optB88-vdW run on TiZrInGa (space group P4mm) finished: mean density of states in a window of roughly ±0.2 eV centred on E_F = 0.744 states/eV per atom, Fermi velocity averaged over the Fermi surface = 3.485 10⁵ m/s
r2SCAN run on Bi2GeO5 (space group Cmc2_1, #36), +3% (001) biaxial strain (remark: without LO-TO splitting) finished: top zone-centre optical mode = 852 cm-1